At the PBEsol ΔSCF on r2SCAN+rVV10 geometries level, a surface Si atom (bonded to O and 2 Si, and to Cl of the adsorbate; 1.5 Å below the adsorbate-free surface's top heavy atom) beside reacted PCl3 (split into Cl2P (on Si) and Cl (on Si)) on Si(100)-2×1 surface saturated with H–Si–Si–OH dimers, all oriented the same way within a row (coverage 0.85 × 10¹⁴ cm⁻²) (remark: its lab check passed, but had no case like this; the surface is metastable, as it has a lower form; other products may be lower) shows a BE(Si 2p3/2) relative to E_vac of the surface prior to adsorption (single-line experimental calibration) of 105.36 eV and an E_B(Si 2p3/2) − E_B(substrate Si 2p3/2) of 1.65 eV.